Computed values

According to r2SCAN molecular dynamics, one impact of a neutral 15 eV Ar atom on rearranged form of amorphous Si3N4 with F and NH (incident along the normal, aimed at a point 0.1 Å from the middle of the widest gap between the top atoms, on a line that passes 0.24 Å from H 1.7 Å below the top and 0.37 Å from N 2.5 Å below the top, slab at 0 K, depths below the host's highest atom, negative above it) (remark: the total energy wasn't well conserved; one trajectory, not a mean; a learned potential made the glass) has a potential energy change at 278.4 fs of 3.87 eV. According to PBEsol on HSE06 geometries, a lutetium dopant on a hafnium site next to a zirconium dopant on a hafnium site in m-HfO2 (charge +1, spin 1, about C1 symmetry, nucleus: O with 3 Hf at 2.04 to 2.17 Å, 2.61 Å from the atom with the most spin) has a ¹⁷O isotropic hyperfine coupling constant of -4.65 MHz, an electron–nuclear dipolar coupling constant T for ¹⁷O (A∥ = A_iso + 2T) of -10.5 MHz, a ¹⁷O CQ of -2.04 MHz and a net spin within the atom's Voronoi cell of 0.136 electrons. According to DFT-PBEsol, the band of the rock of CH3 bonded to C (mixed with the rock of CH2 bonded to C and O; the highest in wavenumber of 3 such; one mode per cell) at the reacting site after the step O-H* + SiMe3(OEt) → O-SiMe2(OEt)* + CH4 on α-cristobalite SiO2(101) with 4.9 single silanols per nm² (1.6 nm² cell) (remark: not checked against measurements; the product may have lower forms) has an infrared intensity I⊥ (per cell, field perpendicular to the surface plane) of 0.0 km/mol. At the DFT-PBEsol level, Re5 cluster on Rh(111) (unreacted with the surface) (remark: the same calculation in r2SCAN+rVV10 missed its lab check) shows a heaped or upright minus flat-lying energy difference of 0.32 eV. According to DFT-HSE06, a vanadium dopant on a magnesium site in MgZnSe2 [P-4m2] (an ordered alloy) (remark: this method missed its lab check) has an upper limit of the stable charge-state range of 1 e and a lowest stable charge state q of 0.00 e. At the ωB97M-V//ωB97X-D3(BJ) level, gaseous Sn(Me-amd)2 (name: bis(N,N'-dimethylacetamidinato)tin) shows a N 2p character of the orbital vacated on vertical ionization of 86 %, a H 1s character of the orbital vacated on vertical ionization of 10 % and a hole-orbital RMS radius (vertical ionisation) of 1.9 Å. According to rev-vdW-DF2, scission of surface-bound Al(C2H5)F into surface-bound AlF and C2H5 on the Al/Ru termination of RuAl(110) has an Al-C bond length in the transition state (breaking bond) of 3.20 Å, a magnitude of the imaginary frequency at the transition state in the rigid-slab approximation of 178 cm^-1, a q_Bader(ads) at the TS of 0.53 e and a zero-point vibrational energy correction to the forward reaction barrier of -0.05 eV. At the DFT-r2SCAN level, a sulfur divacancy in sphalerite (ZnS) (charge 0) (remark: such values missed their lab check, which had only other elements) shows a Zn 2p binding energy shift relative to defect-free bulk in the initial-state approximation (single atom 0.9 Å from the defect centre) of 0.43 eV, a S 2p binding energy shift relative to defect-free bulk in the initial-state approximation (single atom 2.6 Å from the defect centre) of 0.00 eV, a S 2p binding energy shift relative to defect-free bulk in the initial-state approximation (single atom 2.7 Å from the defect centre) of -0.06 eV, a Zn 2p binding energy shift relative to defect-free bulk in the initial-state approximation (single atom 2.9 Å from the defect centre) of 0.24 eV, an average change in zinc 2p binding energy from its perfect-crystal value for 2 atoms 3.2 Å from the defect center (initial-state approximation) of 0.14 eV and a Zn 2p binding energy shift relative to defect-free bulk in the initial-state approximation (single atom 3.4 Å from the defect centre) of 0.36 eV. At the rev-vdW-DF2 level, the reaction Ir(EtCp)(cod)* → Ir(cyclo[CH2CH2CHCHCH2CHCHCH])(EtCp)* + H* on Ir(100) (cod: 1,5-cyclooctadiene) (remark: this method puts whole depositions too far uphill; an adsorbate's ring lies on the surface, and has nearly left its metal) shows a ΔrE for separately adsorbed species of -3.13 eV. According to r2SCAN+rVV10, one O2 molecule on free-standing graphene with a divacancy whose 4 rim atoms are replaced by N (remark: r2SCAN+rVV10 missed its lab check on the few such cases measured; the gas bonds to the opening on its way, and may stay there; the molecule splits and forms again on the way; the molecule can also react with the sheet) has a transition-state energy ETS for crossing the membrane, relative to the free gas of 2.54 eV and a permeation barrier from the physisorbed state of 2.70 eV. According to r2SCAN molecular dynamics, one impact of a neutral 5 eV Cl atom on single layer of WS2 (incident along the normal, on a line that passes 0.49 Å from S at the top and 1.42 Å from W 1.6 Å below the top, slab at 0 K, depths below the host's highest atom, negative above it) (remark: one trajectory, not a mean) has a projectile's kinetic energy 1.3 fs into the simulation of 5.30 eV, a projectile's kinetic energy 13 fs into the simulation of 5.47 eV, a projectile's kinetic energy 24.4 fs into the simulation of 5.66 eV, a projectile's kinetic energy 36.1 fs into the simulation of 4.39 eV, a projectile's kinetic energy 44.6 fs into the simulation of 1.35 eV and a projectile's kinetic energy 70.2 fs into the simulation of 0.31 eV. At the RPBE ΔSCF on r2SCAN+rVV10 geometries level, an F atom (bonded to Ti of the surface; one of 2 alike) of the adsorbed product of the step WF5* → WF4* + F* (earlier: WF6 dissociates at its bond to F) on TiN(100) (clean surface) (coverage 0.86 per nm²) (remark: its lab check passed, but had no case like this; the product may have lower forms) shows a F 1s binding energy (referenced to the Fermi level, calibrated to one measured line) of 683.90 eV. At the r2SCAN+rVV10 with PBEsol's Born charges and ε∞ level, TiO2 (rutile phase, 16-f.u. supercell, 1 Ti replaced with C) (stress-free, space group Cm, the ideal rutile cell's axes a ≤ b, single domain at 0 K and fixed strain) (remark: this method missed its lab check; functionals disagree over twofold along one direction; the cell is polar, so this may be a frozen ferroelectric's response; undoped rutile TiO2 comes out much too soft) shows a min. principal dielectric constant (static) of 120, a second-largest principal static dielectric constant of 142 and a largest principal static dielectric constant of 211. At the one-shot HSE06 on r2SCAN+rVV10 orbitals and geometries level, a substrate-free Hf0.5Zr0.5O2 film 6 cation layers thick, cut parallel to the (101) plane of the tetragonal P42/nmc crystal (indexed on a 3.6 × 3.6 × 5.2 Å cell, Hf and Zr in alternate planes, bare, doped with 1 La for Hf and 1 F for O per 45 Å² cell, dopants in the second cation layer) (remark: not checked against measurements; includes a move of the F to the surface) shows an E_sol(La), hexagonal La2O3 and HF consumed, monoclinic HfO2 and H2O released of -1.159 eV per La. At the HSE06 on r2SCAN geometries level, an In atom (bonded to 5 O; 2.95 Å from the defect) at interstitial H (charge -1; as H on metal; nearest metals In at 1.8 Å, Ga at 2.3 Å, Ga at 2.5 Å, In at 3.0 Å and In at 3.1 Å) in amorphous In-Ga oxide (In:Ga = 1:2) (remark: such values missed their lab check, which had only other elements; a learned potential made the glass; usually not the lowest form at this charge; the sign means little, as η is near 1) shows a ¹¹⁵In C_Q of 324 MHz. At the r2SCAN on HSE06 geometries level, a germanium dopant on an aluminum site next to a silicon dopant on an aluminum site in wurtzite AlN [P63mc] (charge -1, spin 1/2, about Cs symmetry, nucleus: Ge with 2 N at 2.03 Å, part of the defect and with the most spin) (remark: this charge is never the stable one) shows an e²qQ/h of ⁷³Ge of 62.5 MHz and a net spin within the atom's Voronoi cell of 0.435 electrons. According to DD-r2SCAN, an aluminum dopant on a gallium site next to a zinc dopant on a gallium site in wurtzite GaN (net spin 1 μB at charge 0 and 0 μB at charge -1) (remark: such values missed their lab check) has an effective mode energy in charge state 0, one-dimensional 0/-1 configuration coordinate of 25 meV, an E_rel (q = -1, from the q = 0 geometry) of 0.73 eV, a Huang–Rhys factor on the q = -1 potential energy surface, starting from the q = 0 structure of 17, an effective mode energy in charge state -1, one-dimensional 0/-1 configuration coordinate of 38 meV and a photoluminescence linewidth at 0 K for recombination of a conduction-band electron with the defect in charge state 0 of 0.45 eV. At the r2SCAN+rVV10 level, the reaction Si-OH + HBr → Si-Br + H2O of one molecule with one Si-OH bond in SiO2 glass with six Si atoms per OH group (represented by Si36O75H6) (at one 1.61 Å bond picked as typical, with the attacked Si bonded to 4 O, and the leaving O to 1 H and 1 Si at an angle of 121° to the bond, at the transition state) (remark: the glass is a bond-switching model; the highest of 2 saddles; a higher saddle may lie on the way) shows an imaginary wavenumber ν̃‡ with the spectator glass atoms fixed of 108 cm^-1, an internuclear distance r between the attacked silicon and the leaving oxygen of 2.59 Å, a Si(attacked)–Br(molecule) distance of 2.21 Å, a distance between the Br of the molecule and the transferred H of 2.72 Å and an interatomic distance between the departing O and the migrating H of 0.97 Å. At the DFT-r2SCAN level, an O atom (of a hydroxyl; neighbours Ga at 1.90 Å (which has 4 O), Ga at 1.91 Å (4 O); H at 0.973 Å; 0.97 Å from the defect) at an O vacancy holding two H (charge +2; as one H on metal and a hydroxyl; the missing O was bonded to 2 Ga and 1 Zn; nearest metals Ga at 1.8 Å, Ga at 2.1 Å, Zn at 2.5 Å, Ga at 2.9 Å and Ga at 3.1 Å) in Ga-Zn-O in the amorphous phase (Ga:Zn at. ratio 5:1) (remark: such values missed their lab check; a learned potential made the glass) shows a ¹⁷O quadrupolar coupling constant C_Q of 7.10 MHz and a quadrupole asymmetry parameter η of 0.73. According to LAK + Landauer transport, Ti at the Σ19 (331)[1-10] symmetric tilt grain boundary in fcc Al (substituting for Al, 1.15 solute atoms per nm²) (remark: the same calculation in r2SCAN missed its lab check on pure metals' clean boundaries; may not be converged) has a ΔγGB (specific resistance change from the clean GB) of 0.098 fΩ m², an area-specific resistance of 0.480 fΩ m², a 1 − T̄ (T̄ = mean electron transmission probability) of 39.2 % and a Landauer conductance per unit area of 0.8169 ×10¹⁵ S/m². At the DFT-HSE06 level, a Ga dangling bond (backed by three N) with added S near the interface of SiO2 on the polar faces of GaN (0.7 Å into the GaN from interface 1, the Ga face, (0001), of GaN against SiO2) (remark: one site in one model; a lower structure may be missing; the passivant also bonds to other atoms; this method missed its lab check) shows a +1/-1 CTL relative to the GaN VBM of 1.93 eV. According to optB88-vdW//rev-vdW-DF2, MoO2Br2* dissociation into MoOBr2* and O* on Si-terminated Mo3Si(110) with 14.8 preadsorbed H atoms per nm² (1.35 nm² cell) (remark: the same calculation in rev-vdW-DF2 missed its lab check on clean surfaces' barriers; the barrier may be too high, as the path starts above the reactants' lowest state; the layer rearranges into a higher form than its reference, and a lower one may exist) has an apparent activation energy relative to the gas-phase reactant of -1.59 eV and a transition-state destabilization relative to the clean surface, both energies referenced to the gas (positive = less stable) of 1.00 eV. At the DFT-r2SCAN level, an O atom (bonded to 2 Ga; to 3 Ga without the defect; 2.95 Å from the defect) at an O vacancy holding two H (charge +2; as one H on metal and a hydroxyl; the missing O was bonded to 3 Ga; nearest metals Ga at 1.7 Å, Ga at 2.1 Å, Ga at 2.9 Å, Ga at 3.3 Å and Ga at 3.4 Å) in a-Ga2O3 (remark: such values missed their lab check; a learned potential made the glass) shows a ¹⁷O quadrupolar coupling constant C_Q of 5.53 MHz and a quadrupole asymmetry parameter η of 0.76. According to DFT-HSE06, bismuth at a substitutional site next to zinc at a substitutional site in c-Si (charge 0, spin 1/2, about Cs symmetry, nucleus: Si with 3 Si at 2.33 to 2.34 Å and 1 Zn at 2.44 Å, with the most spin) (remark: probably depends on the cell's size; the isotropic part lacks core polarization) has an eigenvalue of A(²⁹Si) closest to zero of -37.1 MHz, a ²⁹Si A-tensor principal component of second-largest magnitude of -37.3 MHz and a ²⁹Si HF tensor principal value Aii (largest in magnitude) of -137 MHz. At the DFT-r2SCAN level, an iron dopant on a carbon site in Ti2AlC [P63/mmc] (remark: not checked against measurements) shows a defect formation energy of dissolved Fe, carbon chemical potential from diamond, Fe from its bulk of 5.74 eV. According to RPBE, silicon diffusing through bulk tungsten (remark: the same calculation in r2SCAN missed its lab check) has an Em of the substitutional Si–W vacancy pair of 1.79 eV. At the r2SCAN on HSE06 geometries level, a boron-on-nitrogen antisite defect next to a carbon dopant on a nitrogen site in h-BN (at the measured lattice, charge 0, spin 1/2, about C1 symmetry, nucleus: B with 3 B at 1.59 to 1.76 Å and 1 C at 1.87 Å, part of the defect and with the most spin) shows a boron-11 quadrupole coupling constant (QCC) of -3.77 MHz and a net spin within the atom's Voronoi cell of 0.391 electrons. At the RPBE//rev-vdW-DF2 level, Mo(CH2CHCH2)(CO)2(ads) → Mo(CH2CHCH2)(CO)(ads) + CO(ads) on Mo(111) (remark: this method puts whole depositions too far uphill) shows a ΔrE for separately adsorbed species of -0.07 eV. According to rev-vdW-DF2, the reaction RhCl(CO)2* → RhCl(CO)* + CO* on Si-terminated MnP-type RhSi(011) (axes b < a < c) precovered with 7.6 Cl per nm² (1.58 nm² cell) (remark: the layer rearranges into a higher form than its reference, and a lower one may exist) has a Rh-C bond length in the transition state (breaking bond) of 2.85 Å, a magnitude of the imaginary frequency at the transition state in the rigid-slab approximation of 109 cm^-1, a q_Bader(ads) at the TS of -0.90 e and a zero-point vibrational energy correction to the forward reaction barrier of -0.02 eV. At the HSE06 ΔSCF on r2SCAN+rVV10 geometries level, a surface O atom (bonded to Zr, and to Ta of the adsorbate; accepting an H bond from O; 0.3 Å above the adsorbate-free surface's top heavy atom) beside the adsorbed product of the step O-H* + Ta(NtBu)(NEt2)3 → O-Ta(NtBu)(NEt2)2* + HNEt2 on (-111)-oriented monoclinic ZrO2 after surface hydroxylation (4.5 × 10¹⁴ OH/cm² in bridging sites) (coverage 0.75 per nm²) (remark: its lab check passed, but had no case like this; the product may have lower forms) shows a BE(O 1s) relative to E_vac of the surface prior to adsorption (single-line experimental calibration) of 534.43 eV and a binding energy offset of the oxygen 1s photoemission peak from the substrate's own peak of -0.20 eV. At the TASK level, C replacing O, plus added H, near the interface of an amorphous HfO2 layer on amorphous InGaZn4O7 (3.7 Å into the amorphous InGaZn4O7 from interface 1) (remark: one site in one model; one charge is only metastable; the glass itself may hold the carrier; the passivant doesn't stay bonded at the defect; includes a wider rearrangement of the stack; an unsure charge correction; the same calculation in HSE06 missed its lab check) shows an ε(+5/+3) − E_VBM, a-InGaZn4O7 of 2.50 eV. According to DD-PBE0 on HSE06 geometries, nitrogen at a substitutional site next to interstitial oxygen in diamond-cubic Ge [Fd-3m] (at the measured lattice, charge 0, spin 1/2, about C1 symmetry, nucleus: Ge with 4 Ge at 2.44 to 2.45 Å, 2.45 Å from the atom with the most spin) has a net spin within the atom's Voronoi cell of 0.044 electrons.